DD-PBE0 on HSE06 geometries gives a pair made of a Si monovacancy and a H interstitial defect in 4H-SiC (P63mc, #186) (4H polytype, charge -1, spin 1, on the hexagonal site of Si, about C3v symmetry, nucleus: C with 3 Si at 1.83 Å, with the most spin, mean of 3 alike) an isotropic HFCC for ¹³C of 54.0 MHz, a ¹³C anisotropic hyperfine parameter b (A∥ = a + 2b) of 22.6 MHz and a net unpaired spin inside the atomic Voronoi polyhedron of 0.504 electrons. r²SCAN on HSE06 geometries predicts that substitutional F in diamond (C) (charge 0, spin 3/2, about C3v symmetry, nucleus: C with 4 C at 1.54 to 1.55 Å, 2.52 Å from the atom with the most spin, mean of 3 alike) (remark: a state with opposed spins is lower; not HSE06's ground state; in a test radical the isotropic part was over 25% off the all-electron value) has an isotropic HFCC for ¹³C of 8.49 MHz and a ¹³C anisotropic hyperfine parameter b (A∥ = a + 2b) of -0.48 MHz.